Computed values

We ran r2SCAN+rVV10 on atomic Cl adsorbed on InP(100)-(2×2), ending in P dimers with one H each (coverage 0.72 per nm²) (remark: a self-trapped state could be lower; the gap nearly closes, so it's sensitive to the cell and method) and found that its shortest bond from adsorbate Cl to surface In is 2.74 Å.

We ran r2SCAN+rVV10 on SiMe3Cl adsorbed on hydroxylated bixbyite In2O3(111), with 3.4 bridging OH per nm² (coverage 0.56 per nm², intact) (remark: at best metastable, as a reacted form is lower in r2SCAN+rVV10) and found that its shortest bond from adsorbate Cl to surface In is 2.98 Å and its largest change in Si-Cl bond length on adsorption is 0.032 Å.

When clean In<sub>0.5</sub>Ga<sub>0.5</sub>As(110) with adsorbed ZrCl<sub>4</sub> (coverage 0.69 per nm², intact) is calculated with r2SCAN+rVV10 (remark: the alloy is an ordered stand-in), the shortest bond from adsorbate Cl to surface In is 2.82 Å, the shortest bond from adsorbate Zr to surface As is 2.70 Å, the shortest bond from adsorbate Cl to surface Ga is 2.49 Å and the largest change in Zr-Cl bond length on adsorption is 0.204 Å.